Q: What does r²SCAN+rVV10 give for defect chalcopyrite ZnGa2Te4?
A: The density is 5.64 g/cm3, the formation energy with respect to competing phases is -17 meV/atom and the crystal binding energy relative to isolated atoms is 2.98 eV/atom.
In experiments on ZnGa2Te4 (I-4), the density is 5.67 g/cm³ (defect chalcopyrite, structure type marked uncertain).

Q: What does r²SCAN give for Na3PtH3Cl in Pmmm?
A: The density is 4.15 g/cm3, the formation energy with respect to competing phases is 36 meV/atom, the crystal binding energy relative to isolated atoms is 2.95 eV/atom and the N(EF) is 0.07 per eV per atom.

Q: What does r²SCAN+rVV10 give for Ba1 Cs2 O6 Te2 in #166?
A: The density is 4.98 g/cm3, the formation energy with respect to competing phases is 35 meV/atom and the crystal binding energy relative to isolated atoms is 4.20 eV/atom.

Q: What does GGA-PBEsol give for Al1 Si3 Y1 in #74?
A: The density is 3.92 g/cm3 and the N(EF) is 0.41 per eV per atom.

Task: estimate the r²SCAN+rVV10 result for Cl1 H1 Hf1 in #166.
Answer: density 8.19 g/cm3, formation energy with respect to competing phases 91 meV/atom, crystal binding energy relative to isolated atoms 4.58 eV/atom and N(EF) 0.25 per eV per atom

Q: What does rev-vdW-DF2 give for Cl4 Sn1 in #215?
A: The density is 2.83 g/cm3 and the formation energy with respect to competing phases is 9 meV/atom.

Task: estimate the r²SCAN+rVV10 result for Cu1 Ga1 Ti1 in #194.
Answer: density 7.07 g/cm3, formation energy with respect to competing phases -23 meV/atom, crystal binding energy relative to isolated atoms 4.42 eV/atom and N(EF) 0.61 per eV per atom

Q: What does r²SCAN give for CsAc2CuSeS3 in Cmcm?
A: The density is 5.62 g/cm3, the formation energy with respect to competing phases is 3 meV/atom and the crystal binding energy relative to isolated atoms is 4.79 eV/atom.

Task: estimate the r²SCAN result for Lu1 Nb1 O6 Ti1 in #8.
Answer: density 6.00 g/cm3 and formation energy with respect to competing phases 36 meV/atom

Task: estimate the r²SCAN+rVV10 result for Bi1 F3 in #148.
Answer: density 7.49 g/cm3, formation energy with respect to competing phases 129 meV/atom and crystal binding energy relative to isolated atoms 3.81 eV/atom
As measured, Bi1 F3 (cubic D03 type, Fm-3m) has a density of 8.73 g/cm³. As measured, Bi1 F3 (phase not stated) has a cohesive energy of 3.47 eV per atom (heats of formation).

Task: estimate the r²SCAN result for Li1 N1 Ni1 in #26.
Answer: density 3.46 g/cm3, formation energy with respect to competing phases 188 meV/atom and crystal binding energy relative to isolated atoms 3.79 eV/atom

Q: What does r²SCAN give for Ag3 C6 N6 Y1 in #166?
A: The density is 2.34 g/cm3, the formation energy with respect to competing phases is 432 meV/atom and the crystal binding energy relative to isolated atoms is 5.34 eV/atom.

Q: What does r²SCAN give for AlN in Fm-3m?
A: The density is 4.14 g/cm3, the formation energy with respect to competing phases is 168 meV/atom and the crystal binding energy relative to isolated atoms is 5.65 eV/atom.
As measured, AlN (P63mc) has a cohesive energy of 266 kcal/mol (atomization energy per formula unit). As measured, AlN (wurtzite, P63mc) has a density of 3.27 g/cm³ (ceramic).

Task: estimate the rev-vdW-DF2 result for Au1 Cl2 Se6 in #2.
Answer: density 5.43 g/cm3, formation energy with respect to competing phases 61 meV/atom and N(EF) 0.29 per eV per atom

Q: What does r²SCAN give for Ni1 P4 in #14?
A: The density is 4.02 g/cm3, the crystal binding energy relative to isolated atoms is 3.86 eV/atom and the N(EF) is 0.457 per eV per atom.

Task: estimate the r²SCAN result for As1 Na3 S4 in #31.
Answer: density 2.36 g/cm3 and crystal binding energy relative to isolated atoms 3.14 eV/atom

Q: What does r²SCAN+rVV10 give for Cl5 Rb1 in #42?
A: The density is 2.34 g/cm3, the formation energy with respect to competing phases is 41 meV/atom and the crystal binding energy relative to isolated atoms is 2.13 eV/atom.

Q: What does r²SCAN+rVV10 give for Al1 As2 Cu1 Li2 in #72?
A: The density is 4.25 g/cm3, the formation energy with respect to competing phases is 10 meV/atom and the crystal binding energy relative to isolated atoms is 3.45 eV/atom.

Q: What does r²SCAN+rVV10 give for Y2HS2 in P4/nmm?
A: The density is 4.52 g/cm3, the formation energy with respect to competing phases is 72 meV/atom, the crystal binding energy relative to isolated atoms is 5.38 eV/atom and the N(EF) is 0.19 per eV per atom.

Q: What does GGA-PBEsol give for Ac1 Ni1 in #194?
A: The density is 8.67 g/cm3 and the N(EF) is 1.08 per eV per atom.

Q: What does r²SCAN+rVV10 give for In1 Na1 Te2 in #33?
A: The density is 4.31 g/cm3, the formation energy with respect to competing phases is 29 meV/atom and the crystal binding energy relative to isolated atoms is 2.90 eV/atom.

Task: estimate the r²SCAN+D4 result for Ag1 Bi1 S2 in #227.
Answer: density 7.18 g/cm3 and formation energy with respect to competing phases 3 meV/atom
In the lab, Ag1 Bi1 S2 (matildite, P-3m1) shows a density of 6.9 g/cm³ (specific gravity of mineral).

Q: What does r²SCAN+rVV10 give for P2 S7 Zr1 in #5?
A: The density is 2.37 g/cm3 and the crystal binding energy relative to isolated atoms is 4.16 eV/atom.

Q: What does r²SCAN+rVV10 give for Cu2 Fe1 Ga1 Te4 in #82?
A: The density is 5.98 g/cm3, the formation energy with respect to competing phases is 55 meV/atom and the crystal binding energy relative to isolated atoms is 3.45 eV/atom.